We ran DFT (r2SCAN) on triclinic Zr2ON2 [#1] and found that its C24 is -0.4 GPa, its C25 is -0.2 GPa, its C26 is -8.0 GPa, its C34 is -0.5 GPa, its C35 is 0.0 GPa and its C36 is 5.8 GPa.
When ScMgCo [Cmcm] is calculated with DFT (r2SCAN), the Sc 3d projected DOS at the Fermi level (states/eV per Sc atom) is 0.61 and the Co 3d projected DOS at the Fermi level (states/eV per Co atom) is 0.40.
When tetragonal Mg-Pd-Al compound MgPd12Al3 [#123] is calculated with DFT (r2SCAN), the ε_1 at 633 nm is -2.6 and the absorptive part ε_2 of the complex permittivity for 633 nm light is 28.
We ran hybrid DFT (HSE06) on monoclinic Tl2PdI2Br4 [#12] and found that its calculated E_g (direct) is 1.22 eV, its calculated band gap with SOC is 0.53 eV and its calculated direct band gap with SOC is 0.98 eV.